Calculated properties

With GGA-PBE, we obtain for ordered Hf0.5Zr0.5O2 (P-4m2, #115) (under biaxial strain of -1% in the (001) plane) a theoretical direct gap Eg,dir of 4.404 eV.
With r2SCAN+D3(BJ), we obtain for ordered Al0.5In0.5CuO2 (P-3m1, #164) (remark: without LO-TO splitting) a highest optical phonon frequency at Γ of 772 cm-1.
With HSE06@PBE, we obtain for Al2As2InP (I-4m2, #119) (under an applied pressure of 2 GPa) a theoretical Eg of 1.97 eV.
Calculations on SbSe3 (P4/mmm) (+5.4% shear strain between [001] and [100]) with GGA-PBEsol yield a N(E) within ~0.2 eV of EF of 0.559 states/eV per atom, a strain energy per atom of 2.173 meV per atom and a shear stress component of 0.530 GPa.
Calculations on In3Al2PSb4 (R3m) with GGA-PBE yield a ΔHf of -0.14 eV/atom.
Calculations on CdHgZn2S4 (P3m1) (-3% biaxial strain in the (0001) plane, other dimensions held) with GGA-PBE (remark: doubtful) yield a mean electronic dielectric constant ε∞ of 7.075 and a mean long-wavelength refractive index of 2.660.
Calculations on CuBeN (P21/c) with HSEsol yield a theoretical Eg of 1.48 eV.
Calculations on Co4GeTi (P-6m2, #187) with MACE-MPA-0 (machine-learned potential) yield a C44 of 22.44 GPa.